At the PBEsol level, orthorhombic Cu$_2$RbCsSSe (space group Amm2) (1 + 1 superlattice) shows an enthalpy of formation of -0.71 eV per atom.